Calculated properties

fluorinated wurtzite ZnO(101̄0) with 11.9 F per nm², surface Zn atom (bonded to O and 2 F, and to O of the adsorbate; 0.3 Å below the adsorbate-free surface's top heavy atom) beside intact adsorbed hexafluoroacetylacetone (enol), coverage = 0.75/nm2; HSE06 ΔSCF on r²SCAN+rVV10 geometries (remark: its lab check passed, but had no case like this; the surface is metastable, as it has a lower form; its calibration, in a metal, may not carry over; at best metastable, as a reacted form is lower; a bond of the surface opens); Zn 2p3/2 core ionization energy (relative to the vacuum level of the surface with no adsorbate, calibrated using one experimental peak): 1028.85 eV